We ran transition-state theory on rev-vdW-DF2//r2SCAN+rVV10 (no better than guessing on published processes) on the initial uptake of bis(ethylcyclopentadienyl)ruthenium with no inhibitor on Si0.5Ge0.5(100), with OH on each dimer's Si and H on its Ge, on alternate sides of the row versus methylated amorphous SiO2 (a model of SiOCH), with 2.8 Si-CH3 and 1.4 OH per nm² (P_prec = 10 Pa) (remark: this method missed its lab check on sticking probabilities; first steps on ideal surfaces, not a film's selectivity; one patch of a glass that a learned potential made; the limits are for a further step that takes 1 s or no time; the slab may have a lower form; this approach missed its lab check on selectivity; uptake on SiOCH may be too high; uptake on hydroxylated SiGe may be too high) and found that its lower limit of log10 of the uptake rate on hydroxylated SiGe over that on SiOCH (150 °C) is 0.4 and its upper limit of log10 of the uptake rate on hydroxylated SiGe over that on SiOCH (150 °C) is 3.4.